First-principles data

- W (P63/mmc): RPA@r²SCAN total-energy difference E − E_Pm-3n 449.7 meV/atom